Simulation summary

- Zr3Hf3CN5 in P2/m, No. 10: GGA-PBEsol unit-cell edge length a 5.580 Å, unit cell dimension b 3.211 Å, c-axis length 7.852 Å
- WS2 in P63/mmc, Cl substituting for S, 1 in 16: PBE+D3(BJ) unit-cell edge length a 3.147 Å, c-axis length 12.14 Å, avg. dopant–NN distance (3 neighbors) 2.512 Å, lattice volume change on a per-atom basis -0.222 %
- NbWAl10 in P312, Ge substituting for Al (site 2 of 5), 1 in 30: GGA-PBE unit-cell edge length a 4.951 Å, c-axis length 8.992 Å, avg. dopant–NN distance (12 neighbors) 2.831 Å, lattice volume change on a per-atom basis 0.128 %
- Ga3InSe4 in P3m1, No. 156: PBE+D3(BJ) unit-cell edge length a 3.837 Å, c-axis length 16.09 Å